| formula | system | functional | remark | ε_∞,⊥ | high-frequency relative permittivity ε_∞ along c |
|---|---|---|---|---|---|
| scandium-doped wurtzite GaN (37.5% of cation sites) | stress-free, Ga30Sc18N48 SQS supercell, one configuration | PBEsol | the same calculation in r2SCAN+rVV10 missed its lab check | 6.28 | 6.52 |
| gallium-doped wurtzite Al0.67Sc0.33N (33.3% of cation sites) | stress-free, Sc16Al16Ga16N48 SQS supercell, one configuration | r²SCAN+rVV10 | this method missed its lab check | 5.35 | 5.54 |
| yttrium-doped wurtzite Al0.67Sc0.33N (16.7% of cation sites) | film orientation (0001), -1% biaxial strain, Al24Sc16Y8N48 simulation cell, one quasi-random structure | r2SCAN | the same calculation in r2SCAN+rVV10 missed its lab check | 5.36 | 5.53 |
| magnesium- and titanium-codoped wurtzite Al0.75Sc0.25N, with 8.33% and 8.33% of cation sites occupied, respectively | stress-free, Al28Sc12Ti4Mg4N48 SQS supercell, one configuration | LDA | the same calculation in r2SCAN+rVV10 missed its lab check | 5.58 | 6.00 |
| indium-doped wurtzite AlN (8.33% of cation sites) | film orientation (0001), -2% biaxial strain, Al44In4N48 simulation cell, one quasi-random structure | r²SCAN+rVV10 | this method missed its lab check | 4.33 | 4.58 |
| wz-AlN containing Mg and Hf at overall cation-site fractions of 12.5% and 12.5%, with both dopants limited to every other (0001) cation layer | no external stress, supercell composition Al36Mg6Hf6N48 | HSE06 | the same calculation in r2SCAN+rVV10 missed its lab check | 4.52 | 4.68 |
| wurtzite GaN with Mg on 16.7% of the cation sites and Ta on 8.33% of the cation sites | stress-free, one quasi-random Ga36Mg8Ta4N48 cell | r²SCAN+rVV10 | this method missed its lab check | 5.49 | 5.65 |
| beryllium- and tin-codoped wurtzite GaN, with 12.5% and 12.5% of cation sites occupied, respectively | stress-free, Ga36Be6Sn6N48 SQS supercell, one configuration | LDA | the same calculation in r2SCAN+rVV10 missed its lab check | 6.03 | 6.30 |
| beryllium- and titanium-codoped wurtzite AlN, with 8.33% and 8.33% of cation sites occupied, respectively | stress-free, Al40Be4Ti4N48 SQS supercell, one configuration | PBEsol | the same calculation in r2SCAN+rVV10 missed its lab check | 5.02 | 5.45 |
| yttrium-doped wurtzite AlN (8.33% of cation sites) | film orientation (0001), +1% biaxial strain, Al44Y4N48 simulation cell, one quasi-random structure | PBEsol | the same calculation in r2SCAN+rVV10 missed its lab check | 4.87 | 5.07 |
| cadmium-doped wurtzite ZnO (8.33% of cation sites) | stress-free, Zn44Cd4O48 SQS supercell, one configuration | r2SCAN | the same calculation in r2SCAN+rVV10 missed its lab check | 4.52 | 4.58 |
| wurtzite ZnO with Ca on 8.33% of the cation sites | (0001) film at +1% biaxial strain, one quasi-random Zn44Ca4O48 cell | r²SCAN+rVV10 | this method missed its lab check | 4.23 | 4.25 |
| w-GaN with 6.25% Ge and 2.08% compensating vacancies on the cation sublattice | stress-free, Ga44Ge3N48 SQS supercell, one configuration | r²SCAN+rVV10 | this method missed its lab check | 5.41 | 5.55 |
| w-ZnO with 8.33% Al and 4.17% compensating vacancies on the cation sublattice | stress-free, Zn42Al4O48 SQS supercell, one configuration | r2SCAN | the same calculation in r2SCAN+rVV10 missed its lab check | 4.00 | 4.07 |
| wurtzite GaN with In on 33.3% of the cation sites | stress-free, one quasi-random Ga32In16N48 cell | PBEsol | the same calculation in r2SCAN+rVV10 missed its lab check | 6.87 | 7.10 |
| wurtzite AlN co-doped with 2.08% C and 2.08% O on the anion sublattice | no external stress, supercell composition Al48CN46O | PBEsol | the same calculation in r2SCAN+rVV10 missed its lab check | 4.56 | 4.80 |
| boron-doped wurtzite AlN (4.17% of cation sites) | film orientation (0001), 0% biaxial strain, Al46B2N48 simulation cell, one quasi-random structure | PBEsol | the same calculation in r2SCAN+rVV10 missed its lab check | 4.58 | 4.81 |
| zinc- and vanadium-codoped wurtzite AlN, with 16.7% and 8.33% of cation sites occupied, respectively | stress-free, Al36Zn8V4N48 SQS supercell, one configuration | HSE06 | the same calculation in r2SCAN+rVV10 missed its lab check | 4.84 | 5.10 |
| magnesium- and silicon-codoped wurtzite Al0.75Sc0.25N, with 4.17% and 4.17% of cation sites occupied, respectively | stress-free, Al32Sc12Si2Mg2N48 SQS supercell, one configuration | r²SCAN+rVV10 | this method missed its lab check | 4.80 | 5.02 |
| wurtzite Ga0.75Sc0.25N with compensating vacancies on 2.08% of the cation sites and compensating vacancies on 2.08% of the N sites | stress-free, one quasi-random Ga35Sc12N47 cell | HSE06 | the same calculation in r2SCAN+rVV10 missed its lab check | 5.28 | 5.40 |
| wurtzite GaN with Ca on 16.7% of the cation sites and Ge on 16.7% of the cation sites | stress-free, one quasi-random Ga32Ca8Ge8N48 cell | PBEsol | the same calculation in r2SCAN+rVV10 missed its lab check | 6.19 | 6.32 |
| wurtzite AlN with Y on 33.3% of the cation sites | (0001) film at -2% biaxial strain, one quasi-random Al32Y16N48 cell | LDA | the same calculation in r2SCAN+rVV10 missed its lab check | 5.65 | 5.72 |
| wurtzite AlN with In on 8.33% of the cation sites and Lu on 8.33% of the cation sites | stress-free, one quasi-random Al40In4Lu4N48 cell | LDA | the same calculation in r2SCAN+rVV10 missed its lab check | 4.93 | 5.15 |
| magnesium-doped wurtzite ZnO (66.7% of cation sites) | film orientation (0001), +1% biaxial strain, Mg32Zn16O48 simulation cell, one quasi-random structure | r2SCAN | the same calculation in r2SCAN+rVV10 missed its lab check | 3.17 | 3.24 |